{"compound": "alpha-aluminum oxide", "system": "Be_Al center, charge +2, spin 3/2, about C3 symmetry, nucleus: Al with 6 O at 1.83 to 2.00 Å, 2.0 Å from the atom with the most spin", "method": "PBEsol on HSE06 geometries", "e²qQ/h of ²⁷Al [MHz]": 5.66, "local spin population from Voronoi analysis [electrons]": -0.012}
{"compound": "amorphous HfO₂ with a surface OH density of 6.7 nm⁻²", "system": "C atom (in C9H17N2Zr; bonded to H, 2 C and Zr; one of 5 alike) of the adsorbed product of the step O-H* + ZrCp(NMe2)3 → O-Zr(C5H5)(NMe2)2* + HNMe2, surface coverage 0.84 nm⁻²", "method": "r2SCAN ΔSCF on r2SCAN+rVV10 geometries", "remark": "its lab check passed, but had no case like this; one small patch, and a learned potential made the glass; the product may have lower forms", "C 1s core-level binding energy (CLBE, from the surface's pre-adsorption vacuum level, aligned to one measured peak) [eV]": 288.92}
{"compound": "a-In–Ga–Zn–O with cation ratio In:Ga:Zn = 1:3:6", "system": "O atom (bonded to 3 In and 1 Zn at 2.08 to 2.24 Å), pristine, quenched model 7", "method": "HSE06 on r2SCAN geometries", "remark": "such values missed their lab check; a learned potential made the glass", "nuclear quadrupole coupling constant C_Q of ¹⁷O [MHz]": -3.22}
{"compound": "Ca-substituted wurtzite ZnO (50% cation-site substitution)", "system": "zero external stress, random alloy modelled by one Zn₂₄Ca₂₄O₄₈ SQS", "method": "LDA", "remark": "not checked against measurements", "√(C33^D/ρ) [km s⁻¹]": 5.92}
{"compound": "zircon-type hafnium orthosilicate", "system": "Gd_Hf center", "method": "DD-RSH-CAM", "remark": "a lower state may be missing; a charge may not be stable; this method missed its lab check; 4f levels left out", "(0/-) thermodynamic transition level above the valence band edge [eV]": 1.46, "(0/-) thermodynamic transition level below the conduction band edge [eV]": 7.43}
{"compound": "Ge4SeS3", "space_group": "P-1", "system": "N on S's site, an ordered alloy, on the 2i site with 3 Ge neighbours at a mean 2.44 Å", "method": "HSE06", "remark": "this charge state isn't settled", "distance between N and its nearest neighbor Ge in the +1 charge state [Å]": 1.91, "N displacement from the ideal lattice site, charge state +1 [Å]": 0.55}
{"compound": "antipolar Pbca-Hf₀.₂₅Zr₀.₇₅O₂ with 6.25% of the host cations replaced by calcium and 3.12% of the oxygen sites left vacant to compensate", "system": "zero external stress, random alloy modelled by one Zr₂₃Hf₇Ca₂O₆₂ SQS", "method": "r2SCAN+rVV10", "remark": "not checked against measurements", "shortest axis of the pseudocubic unit cell [Å]": 5.023, "second-longest pseudocubic lattice parameter [Å]": 5.115, "max(apc, bpc, cpc) [Å]": 5.266}
{"compound": "the aqueous equilibrium [V(H2O)6]³⁺ + SO4²⁻ ⇌ [V(SO4)(H2O)5]⁺ + H2O", "system": "ligand, in any protonation state: sulfate", "method": "ωB97M-V/SMD//B3LYP-D4 with no outer waters", "remark": "this method missed its lab check; the method's mean absolute error on like measurements is 9.3 log units", "log10 of the complex formation constant at 25 °C": 18.4, "ΔG°_rxn(25 °C) [kJ/mol]": -105.2}
{"compound": "one N atom replacing one O atom in amorphous Ga-Zn oxide (Ga:Zn atomic ratio 1:2)", "system": "charge +1, as N bonded to an O, with O bonded to Zn at 1.98 Å, Zn at 2.02 Å, Zn at 2.18 Å, and N bonded to Ga at 1.86 Å, Zn at 1.96 Å, Zn at 1.96 Å", "method": "r²SCAN", "remark": "a learned potential made the glass", "d_O-N [Å]": 1.562, "highest defect-mode frequency in the harmonic, fixed-host approximation [1/cm]": 800, "AIM charge q(O) of that atom [e]": -0.91, "AIM charge q(N) of that atom [e]": -0.95}
{"compound": "TiTaN₂", "space_group": "I4₁/amd", "system": "Inᵢ center, alloy with ordered site occupancies", "method": "r²SCAN", "remark": "not checked against measurements; it pushes an atom of Ti off its site", "solution energy of In relative to bulk In [eV]": 12.15}
{"compound": "the aqueous cleavage of the Si-O bond of Si(CH3)(OH)2-OSiH3 (a cluster model of a low-k organosilicate) by HF", "system": "no further explicit waters, etchant at 1 mol/L, associative path", "method": "LC-ωPBE-D3(BJ)/SMD//B3LYP-D4", "remark": "this method missed its lab check", "Gibbs energy change ΔG for forming the prereaction complex from the separated reactants at 25 °C [kJ/mol]": 3.3, "first transition-state free energy with respect to infinitely separated reactants (silicon–fluorine bond formation and hydrogen transfer, 25 °C) [kJ/mol]": 98.8, "ΔG(INT) vs. separated reactants (adduct, 25 °C) [kJ/mol]": 55.3, "relative Gibbs energy of TS2 (Si-O cleavage and H transfer, 25 °C, separated reactants = 0) [kJ/mol]": 95.1, "relative Gibbs energy of the post-reaction complex (25 °C, separated reactants as zero) [kJ/mol]": -8.4}
{"compound": "gaseous Co(CF3)(CO)3", "system": "name: tricarbonyl(trifluoromethyl)cobalt", "method": "ωB97X-D3(BJ)", "remark": "a ground state's spin is unsure", "min. Co-C distance (centre to ligand) [Å]": 1.805, "longest Co–C distance from the central atom to a ligand [Å]": 1.967, "minimum C-Co-C angle [degrees]": 87, "largest carbon–cobalt–carbon bond angle [degrees]": 175}
{"compound": "gas-phase dissociation SbH2(NHtBu) → SbH2 + NHtBu", "method": "B2GP-PLYP-D3(BJ)//ωB97X-D3(BJ)", "remark": "not checked against measurements", "dissociation energy at 0 K [eV]": 2.35}
{"compound": "HN(CH₃)₂ adsorbed on the (010) surface of NiSi with mixed Ni/Si termination (lattice parameters b < a < c)", "method": "RPBE//rev-vdW-DF2", "remark": "the same calculation in rev-vdW-DF2 missed its lab check on binding energies", "harmonic-oscillator adsorption free energy at 10 Pa, 200 °C [eV]": 0.78, "harmonic-oscillator adsorption free energy at 10 Pa, 300 °C [eV]": 1.04, "harmonic-oscillator adsorption free energy at 10 Pa, 400 °C [eV]": 1.30}
{"compound": "TaN(001)/a-Al₂O₃/TaN(001) stack with 4.8 extra O atoms per nm²", "system": "added O atom (bonded to 1 Ta at 1.77 Å and 1 Al at 1.91 Å with an angle of 168°; 2.0 Å into the amorphous Al2O3 from the electrode's outer plane) at interstitial O (2.0 Å into the amorphous Al2O3 from the electrode's outer plane) in a stack", "method": "LAK ΔSCF on r2SCAN geometries", "remark": "atoms' shifts narrowly missed their lab check; one small model of the interface; the stack has a lower, rebuilt form; includes a wider rearrangement of the stack; atoms move off their sites; the oxide's binding energies are probably too high", "O 1s BE (vs. EF, calibrated to one measured line) [eV]": 530.45}
{"compound": "HZO", "space_group": "Pc", "system": "Ti_Hf–Hᵢ, polar orthorhombic structure, Hf and Zr in alternate (001) atomic planes, charge -3, spin quantum number 1, close to C1 point symmetry", "method": "PBEsol on HSE06 geometries", "net spin magnetization summed over all H sites [electrons]": 0.02, "net spin magnetization summed over all Hf sites [electrons]": 0.06, "net spin magnetization summed over all O sites [electrons]": 0.27, "net spin magnetization summed over all Ti sites [electrons]": 1.43, "net spin magnetization summed over all Zr sites [electrons]": 0.21}
{"compound": "bare Ge(100), with buckled dimers (p(2×2))", "system": "C atom (bonded to 2 H, C and Al; one of 3 alike) of intact adsorbed AlEt3, coverage 0.78 per nm²", "method": "PBEsol ΔSCF on r2SCAN+rVV10 geometries", "remark": "not checked against measurements; at best metastable, as a reacted form is lower", "C 1s binding energy minus that of C with bonds to 2 H, C and Al in triethylaluminium vapour [eV]": -1.69}
{"compound": "gallium(III) nitride", "system": "Fe_Ga–P_N, charge +1, spin 2, about C3v symmetry, nucleus: P with 1 Fe at 2.22 Å and 3 Ga at 2.26 Å, part of the defect, 2.22 Å from the atom with the most spin", "method": "PBEsol on HSE06 geometries", "remark": "may be spin-contaminated", "local spin population from Voronoi analysis [electrons]": -0.040}
{"compound": "reaction Ru(C2H5)Cp(CO)2* → Ru(cyclo[CCHCHCHCH])(C2H5)(CO)2* + H* on Ru(0001) precovered with 3.1 C2H5 per nm²", "system": "in-plane cell area 1.59 nm²", "method": "optB88-vdW//rev-vdW-DF2", "remark": "the same calculation in rev-vdW-DF2 missed its lab check on clean surfaces' barriers; any barrier to entering the layer is left out", "apparent activation energy relative to the gas-phase reactant [eV]": -2.08}
{"compound": "Ge_2O≡Ge dangling bond near the Ge(001)/HfO₂ interface", "system": "0.4 Å into the Ge from interface 2, the lower (001) face of Ge against HfO2, total charge +1, reaction: Ge-H → bare Ge + H in a nearby bond", "method": "HSE06 + transition-state theory with a kT/h prefactor", "remark": "one path at one site in one model; a route with other bond changes is lower; more than one step, with one saddle converged; a carrier stays in the bands, so the reacting atoms have another charge; not checked against measurements", "log₁₀ of the forward reaction rate (s⁻¹) including zero-point energy at 125 °C": -7.9, "log₁₀ of the forward reaction rate (s⁻¹) including zero-point energy at 400 °C": 0.8, "log10(k_rev/s⁻¹) with zero-point energy correction at 125 °C": 7.2, "log10(k_rev/s⁻¹) with zero-point energy correction at 400 °C": 9.7}
{"compound": "vanadium mononitride", "space_group": "P6̄m2", "system": "Cr impurity, chemical potentials bounded by the elemental phases or spontaneous vacancy formation, competing compounds not considered", "method": "r²SCAN", "remark": "this method missed its lab check", "activation energy for V-vacancy-mediated diffusion at equilibrium under V-rich conditions, referenced to the most stable site [eV]": 7.12, "equilibrium activation energy for diffusion by the V vacancy mechanism, relative to its most stable site (N-rich limit) [eV]": 4.41}
{"compound": "iridium monosilicide", "space_group": "Pnma", "system": "vacancy-assisted Ge migration, substitutional on the Si site, paired with a Si vacancy, b < a < c setting", "method": "optB86b-vdW on r2SCAN geometries", "remark": "the same calculation in r2SCAN missed its lab check", "diffusion activation energy at constant vacancy concentration [eV]": 1.20}
{"compound": "pristine copper (111) substrate", "system": "Al atom (bonded to 3 Cl, and to 3 Cu of the surface) of intact adsorbed Al2Cl6, surface coverage 1.14 nm⁻²", "method": "r2SCAN+rVV10", "remark": "partly dissociated, with a bond stretched by over 18%; at best metastable, as a reacted form is lower", "shortest Al–Cl bond [Å]": 2.18, "largest bond length d(Al–Cl) [Å]": 2.34, "d_min(Al_ads–Cu_surf) [Å]": 2.50, "longest Al–Cu bond length to the surface [Å]": 2.62, "height z (z = 0 at the top heavy atom of the adsorbate-free surface) [Å]": 2.1}
{"compound": "gaseous Co(CO)2(NO)(NMe3)", "system": "name: dicarbonyl(nitrosyl)(trimethylamine)cobalt", "method": "G0W0@ωB97X-D3(BJ)//ωB97X-D3(BJ)", "remark": "not checked against measurements; spin-contaminated", "EB of occupied level 25 (numbered from the HOMO, degenerate levels grouped) [eV]": 19.9, "EB of occupied level 26 (numbered from the HOMO, degenerate levels grouped) [eV]": 20.6, "EB of occupied level 27 (numbered from the HOMO, degenerate levels grouped) [eV]": 21.6, "EB of occupied level 28 (numbered from the HOMO, degenerate levels grouped) [eV]": 23.7, "EB of occupied level 29 (numbered from the HOMO, degenerate levels grouped) [eV]": 29.5, "EB of occupied level 30 (numbered from the HOMO, degenerate levels grouped) [eV]": 33.7}